Calculated properties

[r²SCAN] AlB2-type YB2 (space group P6/mmm, #191), rhodium replacing yttrium (Rh_Y), on 1 of 8 sublattice sites: density of states N(E) averaged over approximately EF ± 0.4 eV = 0.248 states/eV per atom